First-principles data

tetragonal ordered Ti5Ta0.5Nb0.5Sb2 [I-42m, tetragonal] | PBEsol | D(E) averaged from about 0.4 eV below to about 0.4 eV above E_F 1.366 states/eV per atom | energy relative to the composition-weighted average of Ti5TaSb2 and Ti5NbSb2 in their P-4m2 forms -0.444 meV/atom
rhombohedral nickel indium selenide Ni3In2Se2 [R-3m, rhombohedral], sulfur at the selenium position (S_Se), 1 of 8 replaced | HSE06 | D(E) averaged from about 0.4 eV below to about 0.4 eV above E_F 0.304 states/eV per atom
hexagonal plutonium chloride PuCl3 [P63/m, hexagonal], neutral plutonium vacancy (V_Pu), 24-atom simulation cell | HSE06 | cell spin magnetic moment 22 Bohr magnetons | largest atomic spin magnetic moment 4.686 Bohr magnetons
cubic chromium arsenide Cr3As [Pm-3n, cubic], neutral interstitial carbon atom (C_i), 32-atom simulation cell | HSE06 | D(E) averaged from about 0.4 eV below to about 0.4 eV above E_F 0.573 states/eV per atom
hcp Sn, (11-20) slab, film 6.7 angstroms in thickness | rVV10 (remark: doubtful: it includes the strain energy of another functional's geometry) | surface formation energy 0.44 J m-2; vs lab value: Sn (I41/amd): mean surface energy = 0.69 J/m²
Cr12GaSn2 [I4/m] | LDA (remark: doubtful: it includes the strain energy of another functional's geometry) | formation enthalpy 0.14 eV atom⁻¹
Rh-Pt compound RhPt5, (100)-oriented film, approx. thickness 10 Å, Ni instead of the outermost Pt | optB88-vdW | D(E) averaged from about 0.2 eV below to about 0.2 eV above E_F 1.698 states/eV per atom | spin polarization near the Fermi level -24.86 % | largest atomic spin magnetic moment 0.877 Bohr magnetons
trigonal strontium tin telluride SrSn2Te3 [P-3m1, trigonal], (11-20) slab, film 6.8 angstroms in thickness | PBEsol | valence band maximum below the vacuum level 3.92 eV
tetragonal niobium vanadium silicide Nb2VSi2 [P4/mbm, tetragonal], neutral niobium vacancy (Vac_Nb), 30-atom simulation cell | MS-B86bl | D(E) averaged from about 0.4 eV below to about 0.4 eV above E_F 0.565 states/eV per atom
SrPt2In2 [P21/m], La substituting for Sr, 25% La | r2SCAN | cell length a 4.897 Å | lattice parameter b 4.611 Å | c 10.37 Å | average distance from the dopant site to its nearest neighbor 2.951 Å | change in average atomic volume -0.393 %
rhombohedral NiGeO3 [R-3, rhombohedral], (11-20) slab, film 7.4 angstroms in thickness | r2SCAN | surface formation energy 1.64 J m-2
orthorhombic silver cobalt chloride AgCoCl3 [Cmc21, orthorhombic] | PBEsol (remark: not the ground state) | reciprocal of the direction-averaged inverse hole effective mass 2.715 m0 | largest atomic spin magnetic moment 2.380 Bohr magnetons
monoclinic Sn3TaS4Se4 [Pm, monoclinic], 2D sheet, 1-layer slab | rVV10 | cleavage energy E_cl 0.36 J m-2
CdAl4As4Se [Cm] | B1WC | theoretical energy gap 2.30 eV
triclinic ordered Mg0.75Zn0.25Ga [P-1, triclinic], neutral magnesium antisite on the gallium site (Mg_Ga), 32-atom simulation cell | PBEsol | D(E) averaged from about 0.4 eV below to about 0.4 eV above E_F 0.363 states/eV per atom
monoclinic hafnium tantalum gallium silicide Hf4Ta4GaSi3 [P2, monoclinic] | PBEsol | formation enthalpy -0.61 eV atom⁻¹
tetragonal Au-Ag-In compound AuAg2In [I-4m2, tetragonal], (1 0 0) slab, film 4.2 angstroms in thickness | HISS (remark: doubtful: it includes the strain energy of another functional's geometry) | surface formation energy 0.83 J m-2
tetragonal Ca-Ir-Sn compound CaIrSn3 [I4mm, tetragonal], (1 0 0) slab, film 9.5 angstroms in thickness | r2SCAN | work function φ 4.08 eV
cubic Rh-Ga compound Rh3Ga [Pm-3m, cubic] | LDA | elastic stiffness constant C44 120.6 GPa | VRH Poisson's ratio 0.387
wurtzite-stannite Cu2MgSiSe4, gold at the silicon position (Au_Si), 1 of 4 replaced | HSE06 | theoretical largest gap near E_F 1.577 eV | theoretical energy gap between occupied and unoccupied states 0.000 eV
PdSe2 [Pa-3], Be substituting for Pd, 1 in 16 | HSE06 | D(E) averaged from about 0.4 eV below to about 0.4 eV above E_F 0.427 states/eV per atom
tetragonal ordered In0.8Ga0.2As0.4Sb0.6 [I-4m2, tetragonal], (1 0 0) slab, film 6.7 angstroms in thickness | AM05 | E_vac − E_CBM 4.30 eV
CuGa2Te4 [I-42m], neutral Ga-on-Te antisite, 35-atom cell, from the pure elements | N12 (remark: doubtful: it includes the strain energy of another functional's geometry) | formation energy 0.94 eV
Zn2CdTe3 [Cmc21], (100) surface, 6.6 Å film | r2SCAN | theoretical energy gap 2.47 eV
trigonal Cd6STe5 [P3m1, trigonal], arsenic at the tellurium position (As_Te) (site 1 of 5), 1 of 15 replaced | HSE06 (remark: doubtful: the k-mesh, or the interpolation on it, may be too coarse) | cell spin magnetic moment 0.000 Bohr magnetons | largest atomic spin magnetic moment 0.000 Bohr magnetons
tetragonal iron cobalt silicide Fe2CoSi [I4/mmm, tetragonal] | r2SCAN (remark: doubtful) | Debye temperature derived from elastic moduli 326.8 K
monoclinic tantalum vanadium carbide TaV5C6 [C2/m, monoclinic], (0 1 0) slab, film 8.9 angstroms in thickness | MS1 | D(E) averaged from about 0.2 eV below to about 0.2 eV above E_F 0.441 states/eV per atom
Pd3In [Pm-3m], Co substituting for In, 1 in 8 | TM (remark: doubtful: a missing or small moment may come from starting with too little spin, or none) | D(E) averaged from about 0.4 eV below to about 0.4 eV above E_F 0.921 states/eV per atom
tetragonal ordered Si0.75Ge0.25S2 [I-42m, tetragonal] | r²SCAN+D3(BJ) | electron effective mass 0.58 m0
orthorhombic ordered Cd0.5Zn0.5O [Cmc21, orthorhombic], (1 1 0) slab, film 9.1 angstroms in thickness | BEEF-vdW (remark: doubtful: the cells may differ in a second way, such as a distortion that only some of them made, so their differences needn't come from the stated change) | valence band maximum below the vacuum level 5.79 eV
tetragonal nickel bismuth oxide NiBi2O6 [P42/mnm, tetragonal], (0 0 1) slab, film 19.5 angstroms in thickness | HSE06 (remark: doubtful) | work function φ 5.75 eV
In3AlGa2As3Sb3 [P31m] | r2SCAN | formation enthalpy -0.32 eV atom⁻¹